| compound | case | functional | remark | Eth (thermochemical, 0 K) [eV] |
|---|---|---|---|---|
| gas-phase dissociative ionization e⁻ + Ge(OEt)3 → Ge(OEt)2 + OEt⁺ (rearranged) + 2 e⁻ | - | PBE0-D3(BJ)//ωB97X-D3(BJ) | not checked against measurements | 7.82 |
| gas-phase dissociative electron attachment e⁻ + Zn(iBu) → Zn + iBu⁻ | - | ωB97M-V//ωB97X-D3(BJ) | not checked against measurements | 0.45 |
| dissociative electron capture by gaseous MoF4(OH) to give MoF3(OH) + F⁻ | - | B2GP-PLYP-D3(BJ)//ωB97X-D3(BJ) | not checked against measurements | 0.98 |
| gas-phase ion-pair formation e⁻ + InMe2(NCO) → InMe2⁺ + NCO⁻ + e⁻ | - | PBE0-D3(BJ)//ωB97X-D3(BJ) | not checked against measurements | 6.51 |
| gas-phase dissociative electron attachment e⁻ + TeMe(CF3) → TeMe + CF3⁻ | - | B2GP-PLYP-D3(BJ)//ωB97X-D3(BJ) | not checked against measurements | 0.50 |
| gas-phase ion-pair formation e⁻ + Ru(CO)4(NCMe) → Ru(CO)4⁻ + MeCN⁺ + e⁻ | NCMe: acetonitrile | ωB97M-V//ωB97X-D3(BJ) | not checked against measurements | 10.99 |
| electron-induced breakup of a free VH3 molecule into structurally rearranged VH2⁺, a neutral hydrogen atom and 2 outgoing electrons | - | CCSD(T)//ωB97X-D3(BJ) | not checked against measurements | 9.18 |
| gas-phase dissociative electron attachment e⁻ + IrCp(CO) → Ir(CO) + Cp⁻ | - | ωB97M-V//ωB97X-D3(BJ) | not checked against measurements; a ground state's spin is unsure | 1.39 |
| gas-phase dissociative electron attachment e⁻ + TiCl(OMe)2 → TiCl(OMe)⁻ + OCH3 | - | CCSD(T)//ωB97X-D3(BJ) | not checked against measurements | 3.90 |
| the gas-phase ion-pair formation e⁻ + Ru(CO)3(NMe3) → Ru(CO)3⁻ + NMe3⁺ + e⁻ | - | PBE0-D3(BJ)//ωB97X-D3(BJ) | not checked against measurements | 7.31 |
| the gas-phase ion-pair formation e⁻ + GaBr3(NCMe) → GaBr2(NCMe)⁺ + Br⁻ + e⁻ | NCMe: acetonitrile | PBE0-D3(BJ)//ωB97X-D3(BJ) | not checked against measurements | 6.68 |
| Br⁻ formation from gaseous SiClBr3 by electron-induced ion-pair dissociation, leaving SiClBr2⁺ | - | B2GP-PLYP-D3(BJ)//ωB97X-D3(BJ) | not checked against measurements | 8.18 |
| gas-phase dissociative ionization e⁻ + ZrCl2(OMe)2 → ZrCl(OMe)2 + Cl⁺ + 2 e⁻ | - | r²SCAN-D4//ωB97X-D3(BJ) | not checked against measurements | 18.13 |
| gas-phase dissociative ionization e⁻ + SiCp → Si + Cp⁺ + 2 e⁻ | - | CCSD(T)//ωB97X-D3(BJ) | not checked against measurements | 11.39 |
| gas-phase reaction e + SiH2(AsH3) → SiH(AsH3) + H⁺ + 2e | - | ωB97M-V//ωB97X-D3(BJ) | not checked against measurements | 16.71 |
| YF⁺ formation from gas-phase YOF (e⁻ + YOF → YF⁺ + O + 2e⁻) | - | CCSD(T)//ωB97X-D3(BJ) | not checked against measurements | 12.73 |